First-principles data

* trigonal ordered In₀.₅Ga₁.₅BP₃ (P3m1, #156), neutral missing P atom (site 1 of 6), supercell size: 36 atoms, reference: pure elements: r²SCAN (remark: doubtful: it includes the strain energy of another functional's geometry) ΔEf 2.59 eV
* orthorhombic TiTaSi₄ (F222, #22): LDA calculated band-gap energy 0.00 eV
* WC-type NbN (P-6m2): RPBE electronic DOS in a window of about ±0.2 eV centered on the Fermi energy 0.109 states/eV per atom
* La4PN3 (Pm-3m): PBE ω_max(Γ) of the simulation cell 262.9 cm^-1